Simulation summary

According to ωB97X-D3(BJ), the reactant complex of the gas-phase oxidative addition Rh(C2H4)Cp + HBr → RhH(C2H4)CpBr (spin-zero state) has a d(Br–H) for the bond broken by the reaction of 1.43 angstrom, a Br–H Mayer BO (bond cleaved in the reaction) of 0.94, a d(Rh–Br) for the bond formed by the reaction of 2.50 angstrom, a Rh–Br Mayer BO (bond made in the reaction) of 0.45, a d(Rh–H) for the bond formed by the reaction of 3.18 angstrom and a Rh–H Mayer BO (bond made in the reaction) of 0.00.
At the optB88-vdW//rev-vdW-DF2 level, the reaction SiH2I2* → SiH2I* + I* on Co/Si-terminated CoSi(100) precovered with 1.9 (Cp) per nm² (simulation cell of 1.56 nm² in the surface plane) (remark: the same calculation in rev-vdW-DF2 missed its lab check on clean surfaces' barriers; it may split as it lands; the barrier may be too high, as the path starts above the reactants' lowest state) shows an activation energy from the adsorbed reactant of 0.62 eV.
According to r2SCAN-D4/SMD//B3LYP-D4, the water-induced splitting of the Si–N linkage of Si(NH2)2(OH)-NHSiH3 (a molecular model of silicon nitride) in aqueous media (no further explicit solvent waters, etchant at 1 M, associative pathway) (remark: this method missed its lab check) has a free energy of the pre-reaction complex with respect to the isolated reactants at 25 °C of 3.3 kJ mol⁻¹, a ΔG‡(TS1) vs. separated reactants (Si–O formation + H transfer, 25 °C) of 86.2 kJ mol⁻¹, a ΔG of the adduct intermediate with respect to the separate reactants at 25 °C of -13.9 kJ mol⁻¹, a free energy of the second transition state (Si–N bond breaking and hydrogen transfer) with respect to the isolated reactants at 25 °C of 74.0 kJ mol⁻¹ and a Gibbs energy ΔG of the post-reactive complex relative to the reactants at infinite separation (25 °C) of -26.8 kJ mol⁻¹.
According to HSE06 on r2SCAN geometries, an extra Co atom in amorphous SiOₓ with x = 1.5 (charge 0, mean over cells) (remark: not checked against measurements; the glass is a bond-switching model) has an Em (10 Å, from lowest-energy site) of 1.54 eV.